Calculations on SiH3OC(CH3)(CHC(CH3)(O)) adsorbed on Co/Si-terminated CoSi2(110) with detailed balance with unit sticking on r2SCAN+rVV10//rev-vdW-DF2 (remark: the same calculation in rev-vdW-DF2 missed its lab check on binding energies; a lower, chelated state may have been missed; some starts fell apart, so it may be short-lived) yield a log10 k_des(200 °C) in s⁻¹ of -1.9, a log10 k_des(300 °C) in s⁻¹ of 1.8 and a log10 k_des(400 °C) in s⁻¹ of 4.3.
Calculations on an In atom (neighbours O at 2.05, 2.09, 2.12, 2.21 and 2.36 Å; nearest metal Ga at 3.34 Å; 2.26 Å from the defect) at an O vacancy (charge +1; the missing O was bonded to 3 In; nearest metals In at 1.9 Å, In at 2.2 Å, In at 2.3 Å, Ga at 3.0 Å and Zn at 3.1 Å) in amorphous indium gallium zinc oxide with an atomic ratio of In:Ga:Zn = 4:2:3 with DFT-r2SCAN (remark: not checked against measurements; a learned potential made the glass; it may ionize in a larger cell; this method's Ga and In couplings were 30 to 70% too small in two measured radicals; the isotropic part lacks core polarization; this form is never the stable one in HSE06) yield a ¹¹⁵In isotropic hyperfine coupling constant of 324 MHz, a ¹¹⁵In hyperfine coupling tensor principal component (smallest in magnitude) of 309 MHz, a ¹¹⁵In HFCC (intermediate-magnitude principal component) of 312 MHz and a ¹¹⁵In hyperfine coupling tensor principal component (largest in magnitude) of 352 MHz.
With r2SCAN-D4//ωB97X-D3(BJ), we obtain for the gas-phase ion-pair formation e⁻ + HOCl → OH⁺ + Cl⁻ + e⁻ (remark: not checked against measurements) a thermodynamic energy threshold E_thr at 0 K of 11.71 eV.
With rev-vdW-DF2, we obtain for the band of the antisymmetric Hf-Cl stretch of Cl bonded to Hf (2 modes per cell) at the reacting site after the step HfCl4 → HfCl3* + Cl* on clean (111) surface of aluminum (in-plane cell area of 1.1 nm²) (remark: the product may have lower forms) a mean internuclear distance r of the bonds taking part in the stretch of 2.345 angstrom.
With LAK ΔSCF on r2SCAN geometries, we obtain for an In atom (with a share of the trapped electrons; neighbours O at 2.15, 2.19 and 2.26 Å; nearest metal In at 2.97 Å; 1.96 Å from the defect) at an O vacancy (charge 0; the missing O was bonded to 3 In and 1 Zn; nearest metals In at 2.0 Å, In at 2.4 Å, Zn at 2.6 Å, In at 2.8 Å and Zn at 3.4 Å) in amorphous In-Zn mixed oxide with a molar In-to-Zn ratio of 1:1 (remark: not checked against measurements; a learned potential made the glass) a core-electron binding energy shift ΔCEBE of In 3d from the In mean in the defect-free film of -0.17 eV.
With r2SCAN+rVV10, we obtain for the etch step (*N)2ZrF2 + HF(g) + H2O(g) → (*N)ZrF3 + *NH + H2O(g) (HF breaking the Zr-N back bond, with H2O as the proton's relay; once the site has reacted with 1 HF; Zr in place of the reacting Si atom; the site also has a dative bond to *NH; the site also has a dative bond to *NH2) on β-Si3N4(0001) with NH2 and NH coverages of 6.0 and 6.0 nm⁻² (simulation cell of 1.50 nm²) (remark: not checked against measurements) a pre-reaction coadsorption energy of the two molecules (negative values indicate binding) of -1.43 eV.
Calculations on an isolated neutral Sr–Cd atom pair (spin treatment: unrestricted, state: lowest found) with scalar-relativistic r2SCAN yield an expectation value of the total spin-squared operator S² at r = 0.7 Å of 2.04, an expectation value of the total spin-squared operator S² at r = 0.8 Å of 2.02, an expectation value of the total spin-squared operator S² at r = 0.9 Å of 2.02, an expectation value of the total spin-squared operator S² at r = 1 Å of 2.02, an expectation value of the total spin-squared operator S² at r = 1.1 Å of 2.02 and an expectation value of the total spin-squared operator S² at r = 1.2 Å of 2.02.
With ωB97X-D3(BJ), we obtain for gaseous OsOF⁻ (singlet, anion of: fluorooxoosmium) an ω_harm (mode 1 of 4, numbered by increasing wavenumber) of 125 cm⁻¹, an ω_harm (mode 2 of 4, numbered by increasing wavenumber) of 128 cm⁻¹, an ω_harm (mode 3 of 4, numbered by increasing wavenumber) of 610 cm⁻¹ and an ω_harm (mode 4 of 4, numbered by increasing wavenumber) of 1073 cm⁻¹.
Calculations on the band of the Si-Cl stretch of Cl bonded to Si (mixed with the motion of the slab's own bonds; one mode per cell) at the reacting site before the step Cl* + H* → HCl(g) (with both atoms from the first of two neighbouring top atoms that aren't dimerised (SiH-Cl and SiH-H); each site atom also has an outer H) on Si (001) (2×1 phase, H-capped elsewhere) (in-plane cell area of 2.4 nm²) with DFT-PBEsol (remark: not checked against measurements; rough, from few k-points) yield an in-plane infrared intensity Ix + Iy per cell of 8.0 km/mol.
With rev-vdW-DF2, we obtain for an isolated Al adatom on clean β-Mo2N(001) an adatom–N bond length (shortest) at the lowest-barrier diffusion transition state of 2.50 angstrom, a hTS of the easiest hop (zero at the clean surface's outermost atom) of 1.76 angstrom, a q_Bader at the saddle point of the easiest hop of 0.54 e and an adatom spin moment magnitude (Hirshfeld) at the lowest-barrier hopping saddle point of 0.00 μ_B.
With BEEF-vdW on rescaled rev-vdW-DF2 geometries, we obtain for Cl-doped stepped Mo(321) (one dopant atom on the Mo site 2.3 Å below the surface) (remark: the same calculation in rev-vdW-DF2 missed its lab check on pure metals) a substitution energy ΔE_sub (Cl source: HCl gas minus 0.5 H2, Mo sink: solid Mo) of 4.11 eV and a seg. energy (ref. like site at depth 4.0 Å, negative favors this site) of 0.07 eV.
With r2SCAN+rVV10, we obtain for (111)-oriented polar orthorhombic Hf0.5Zr0.5O2 (space group Pca2_1) between short-circuited (0001)-oriented ruthenium electrodes (10 cation layers, ordered alloy, hcp Ru strained to match the film, abrupt interfaces, single domain, polarization referenced to cubic fluorite) (remark: not checked against measurements) a zero-field Pz of the mid-film structure (cubic fluorite reference) of 33.7 μC cm⁻², an electric displacement field (D) at the film midplane of 34.1 μC cm⁻², a mid-film strain along the film normal, referenced to bulk with identical in-plane lattice constants of 0.0 % and a bulk ⟨Δz⟩ (mean out-of-plane polar cation–anion offset) of 0.17 angstrom.
With ωB97M-V/SMD//B3LYP-D4, we obtain for Si–Ge bond oxidation in Si(SiH3)2(OH)-GeH3 (SiGe model cluster) by aqueous HO2⁻ (3 additional explicit water molecules, 1 M etchant, stepwise oxidation) (remark: this method missed its lab check) a relative Gibbs energy of the pre-reactive complex (25 °C, separated reactants as zero) of 20.5 kJ mol⁻¹, a Gibbs free energy of the intermediate (adduct) relative to the separated reactants at 25 °C of -5.8 kJ mol⁻¹, a ΔG(TS2) vs. separated reactants (Ge–O forming, Si–Ge and O–O breaking, H transfer, 25 °C) of 16.8 kJ mol⁻¹ and a ΔGPC relative to isolated reactants (T = 25 °C) of -445.3 kJ mol⁻¹.
With rev-vdW-DF2//r2SCAN+rVV10, we obtain for the reaction Mn* + 2 Hacac(g) → Mn vacancy holding 2 H + Mn(acac)2(g) at a top Mn atom (originally bonded to 5 O) on clean (100) surface of MnO (surface area of 1.35 nm² per cell) (remark: r2SCAN+rVV10 missed its lab check on which materials etch) a ΔE_rxn per atom removed (overall reaction) of -0.42 eV.
With CCSD(T)//ωB97X-D3(BJ), we obtain for the gas-phase dissociation BrF3 → BrF2 + F (remark: not checked against measurements) an energy required to break the bond at T = 0 K of 2.39 eV.
Calculations on H2 adsorbed on a full inhibitor layer of (dimethylamino)trimethylsilane (bound by SiMe3(NMe2) + H* → SiC3H9* + C2H7N; 2.5 per nm²) on amorphous HfO2 surface bearing 6.7 OH groups per nm² (A = 1.19 nm² per cell) with transition-state theory on rev-vdW-DF2//r2SCAN+rVV10 (remark: r2SCAN+rVV10 missed its lab check on layers' densities and losses; one patch of a glass that a learned potential made) yield an Arrhenius E_des for intact molecular desorption at 250 °C of 0.03 eV, a log10 of the first-order rate constant for molecular desorption in s⁻¹ at 150 °C of 12.9, a log10 of the first-order rate constant for molecular desorption in s⁻¹ at 250 °C of 13.0, a log10 of the first-order rate constant for molecular desorption in s⁻¹ at 350 °C of 13.0 and a log10 of the first-order rate constant for molecular desorption in s⁻¹ at 450 °C of 13.0.
Calculations on the etch step (*O)3SiCl + HF(g) + HF(g) → (*O)3SiF + HCl(g) + HF(g) (HF replacing Cl, with a second HF as the proton's relay) on (101) surface of α-cristobalite SiO2 with 4.9 chlorine atoms per square nanometer (simulation cell of 1.63 nm²) with HSE06-D3(BJ)//r2SCAN+rVV10 with a ωB97M-V cluster correction (remark: r2SCAN+rVV10 missed its lab check on barriers) yield an Ea (from the adsorbed state) of 1.22 eV, a TS energy relative to isolated reactants of 0.74 eV and a reverse activation barrier with respect to the adsorbed final state of 1.70 eV.
Calculations on a Zn atom (neighbours O at 1.91 and 1.94 Å; H at 1.67 and 1.70 Å; nearest metal Zn at 2.79 Å; 1.67 Å from the defect) at an O vacancy holding two H (charge +1; as two H on metals; the missing O was bonded to 4 Zn; nearest metals Zn at 1.7 Å, Zn at 2.0 Å, Zn at 2.5 Å, Zn at 3.2 Å and Zn at 3.5 Å) in amorphous In-Zn mixed oxide with a molar In-to-Zn ratio of 1:3 with LAK on r2SCAN geometries (remark: a learned potential made the glass; the structure isn't a minimum in HSE06; this form is never the stable one in HSE06) yield a spin-up minus spin-down s-electron count in the atomic PAW sphere of 0.000 electrons, a p-orbital spin population in the atom's PAW sphere of 0.026 electrons and a d-orbital spin population in the atom's PAW sphere of 0.030 electrons.
With ωB97M-V//ωB97X-D3(BJ), we obtain for the gas-phase dissociation Ru(CO)3(thf)⁻ → Ru(CO)3⁻ + THF (thf: tetrahydrofuran) (remark: not checked against measurements) an E_diss at 0 K of 0.28 eV.
With DFT-PBEsol, we obtain for a Ga substitutional (Ga_Nb) in Nb (remark: this method makes the host too soft in shear; this method missed its lab check) a slope of the defect formation energy versus biaxial strain in the (110) plane (tensile positive) of 17 meV/% and a formation energy change per unit tensile strain under [100] uniaxial stress of 11 meV/%.
Calculations on a vacancy of Al paired with O in place of N at the 180° domain wall on (21-30) in wurtzite AlN (an IDB* with a kink every 2½ cells, whose step moves those kinks, charge -2, defect at (0.333, 0.667, 0) and (0.333, 0.667, -0.5) of the non-polar parent's cell, one defect per 82 Å² of wall) with r2SCAN on r2SCAN+rVV10 geometries (remark: not checked against measurements; the defect partly reverses its neighbours; a well on the path isn't counted; uncorrected for its images' field, which can attract the wall) yield a largest overall uphill energy for the domain wall to get past the defect, easier of the two directions of 1.420 eV and an overall DW propagation barrier across the defect site (harder direction) of 2.134 eV.
Calculations on the reaction SiH2Cl2(g) → SiH2Cl* + Cl* (dissociative adsorption) at the two atoms of one dimer (bare Ge and bare Ge) on otherwise H-covered Si0.5Ge0.5(001)-2×1, strained to the lattice of Si (−2.0%) (2.36 nm² cell) with r2SCAN+rVV10 (remark: one random arrangement of the alloy) yield a d(Si–Ge) at the TS (bond formed) of 2.64 angstrom, a d(Cl–Ge) at the TS (bond formed) of 2.39 angstrom, a d(Si–Cl) at the TS (bond cleaved) of 2.34 angstrom and a lower bound on the imaginary mode frequency at the first-order saddle point of 97 cm⁻¹.
With r2SCAN + Boltzmann transport with a constant mean free path, we obtain for antiperovskite Sc3InN (Pm-3m) (r2SCAN structure) (remark: this method missed its lab check) a nH(295 K) from the magnitude of the mean Hall coefficient of 1.58 ×10²² cm⁻³ and a Hall mobility per nm of mean free path at 295 K of 1.99 cm² V⁻¹ s⁻¹.
With r2SCAN+rVV10, we obtain for monolayer SnS2 on monolayer GaS (parallel, AbbA BcA stacking) (sites labeled bottom to top, uppercase for anions and lowercase for cations, strained to the same lattice parameter) (remark: not checked against measurements) a theoretical electronic band gap of 1.27 eV.